The gallium-zirconium pair (Ga_{Si}–Zr_{Si}) in alpha-quartz O2Si (μ_tot(q = +1) = 2 μB, μ_tot(q = 0) = 1 μB, q = 0 in a metastable atomic configuration) was studied in r²SCAN (remark: it has rearranged away from the named sites; the same atoms are lower as another defect; the carrier changes its orbital on the way; one vibration describes it poorly; one charge would lose its carrier to a band; from an extrapolated curve; such barriers missed their lab check, and real ones can be far lower), where its Eb (Marcus), hole capture, q = 0 equals 0.76 eV.

The calcium-vacancy pair (Ca_{Ga}–V_{Ga}) in monoclinic Ga2O3 (first Ga site 4-coordinate by O, mean 1.84 Å, second Ga site 4-coordinate by O, mean 1.84 Å, spin-only moments 4 μB (charge +2) and 3 μB (charge +1), charge +1 in a higher-lying local minimum) was studied in HISS (remark: it has rearranged away from the named sites; one charge is never the lowest (negative U); the same atoms are lower as another defect; the spin is unsure; such barriers missed their lab check, and real ones can be far lower), where its Marcus barrier for electron capture in charge state +2 equals 1.06 eV.